r²SCAN with HSE06 band edges gives substitutional silicon on the aluminum site (Si_Al) in chalcopyrite Ga0.5Al0.5As (I-42d, no. 122) a transition level above valence band (+1/0) of 1.90 eV, a transition level below conduction band (+1/0) of 0.17 eV, a transition level above valence band (0/-1) of 2.03 eV and a transition level below conduction band (0/-1) of 0.05 eV.
DFT-HSE06 predicts that substitutional aluminum on the tin site (Al_Sn) in Hf3SnO8 (P2, no. 3) has a transition level above valence band (0/-1) of 1.10 eV and a transition level below conduction band (0/-1) of 4.41 eV.
r²SCAN with HSE06 band edges predicts that substitutional selenium on the sulfur site (Se_S) in Sr2P2S6 (P2_1/c, no. 14) (atomic position 4e: 0.28, 0.69, 0.96) (remark: further charges may be stable) has a transition level above valence band (+1/0) of 0.36 eV and a transition level below conduction band (+1/0) of 3.91 eV.
r²SCAN with HSE06 band edges predicts that substitutional potassium on the barium site (K_Ba) in BaAl2Sb2O7 (R32, no. 155) (remark: further charges may be stable) has a transition level above valence band (0/-1) of 1.20 eV and a transition level below conduction band (0/-1) of 3.25 eV.
r²SCAN with HSE06 band edges predicts that substitutional nitrogen on the selenium site (N_Se) in Sc2SeS2 (Immm, no. 71) (remark: further charges may be stable) has a transition level above valence band (0/-1) of 0.14 eV and a transition level below conduction band (0/-1) of 1.99 eV.
DFT-HSE06 gives a sulfur vacancy (V_S) in RbSbS2 (P-1, no. 2) (2i site at (0.33, 0.98, 0.37)) (remark: further charges may be stable) a transition level above valence band (+2/+1) of 1.01 eV, a transition level below conduction band (+2/+1) of 1.68 eV, a transition level above valence band (+1/0) of 1.07 eV and a transition level below conduction band (+1/0) of 1.63 eV.
DFT-HSE06 gives substitutional erbium on the molybdenum site (Er_Mo) in 2H-MoS2 (remark: further charges may be stable; 4f levels left out) a transition level above valence band (0/-1) of 0.09 eV and a transition level below conduction band (0/-1) of 1.37 eV.
r²SCAN with HSE06 band edges predicts that substitutional tin on the arsenic site (Sn_As) in CaGa2As2 (P6_3/mmc, no. 194) has a transition level above valence band (0/-1) of 0.01 eV and a transition level below conduction band (0/-1) of 0.47 eV.
DD-RSH-CAM gives Pb on In's site in zinc-blende InAs (F-43m) a transition level above valence band (+1/0) of 0.47 eV and a transition level below conduction band (+1/0) of 0.00 eV.
DFT-HSE06 predicts that a complex of substitutional carbon on the nitrogen site and substitutional zirconium on the aluminum site (C_N–Zr_Al) in wurtzite AlN has a transition level above valence band (+3/+1) of 0.03 eV, a transition level below conduction band (+3/+1) of 5.56 eV, a transition level above valence band (+1/0) of 1.14 eV, a transition level below conduction band (+1/0) of 4.46 eV, a transition level above valence band (0/-1) of 5.50 eV and a transition level below conduction band (0/-1) of 0.10 eV.
r²SCAN+rVV10 with HSE06 band edges gives a hydrogen interstitial (H_i) in ordered Hg0.5Cd0.5S (Pna2_1, no. 33) a transition level above valence band (+1/0) of 1.31 eV and a transition level below conduction band (+1/0) of 0.01 eV.
r²SCAN with HSE06 band edges gives a silicon vacancy (V_Si) in beta-Y2Si2O7 (remark: further charges may be stable) a transition level above valence band (+1/0) of 2.47 eV, a transition level below conduction band (+1/0) of 4.12 eV, a transition level above valence band (0/-1) of 2.76 eV, a transition level below conduction band (0/-1) of 3.83 eV, a transition level above valence band (-1/-2) of 3.00 eV and a transition level below conduction band (-1/-2) of 3.59 eV.